DFT results

Within GW (G₀W₀@PBE), GaAl2As3 [P3m1] is found to have a theoretical Eg (direct) of 1.907 eV.
Within HSE06@PBE, ilmenite-type sodium niobium oxide is found to have a theoretical Eg of 6.13 eV. In the lab, NaNbO3 (Pbcm) shows a band gap of 3.4 eV (approximate typical value).
Within DFT (PBEsol), InGaBi2 [R3m] is found to have a total DOS at the Fermi energy of 0.115 states/eV per atom.
Within PET-OMAD-S (machine-learned potential), HfZrNb2S8 [C2/m] is found to have a lowest zone-center optical phonon frequency (negative if imaginary) of 75.56 cm^-1.
brucite-type H2CoO2 ((0001)-plane biaxial strain: -0.5%) was studied in rev-vdW-DF2, where its magnetic moment per atom equals 0.60 μB/atom.
Within DFT (PBE), Pb5CdTe6 [C2/m] (+4.5% uniaxial strain along [010], other dimensions held) is found to have a lowest zone-center optical phonon frequency (negative if imaginary) of -42.10 cm^-1.
Within PET-OMat-S (machine-learned potential), AlVO3 [Pm-3m] is found to have an incompressibility of 193 GPa.
manganese monosulfide (MnS) [Cmc21] (uniaxially strained by +1% along [001], zero transverse strain) was studied in vdW-DF-cx, where its magnetic moment per atom equals 0.00 μB/atom.
Within DFT (PBE), MgTb2Mn2 [P4/mbm] is found to have a formation energy from the elements of 0.12 eV per atom.
Within DFT (PBE), MgZn2HgSe4 [Pmm2] ((001)-plane biaxial strain: +0.5%) is found to have a lowest zone-center optical phonon frequency (negative if imaginary) of 28.10 cm^-1.
TiSnPt2S8 [C2/m] ((001)-plane biaxial strain: +1.2%) was studied in DFT (PBE), where its volume equals 22.0 Å^3/atom.
indium(III) arsenide (InAs) (+1.5% uniaxial strain parallel to [111]) was studied in PET-OMat-S+D3(BJ) (machine-learned potential), where its energy relative to the unstrained structure equals 1.662 meV/atom and its uniaxial stress σ (positive in tension) equals 1.266 GPa.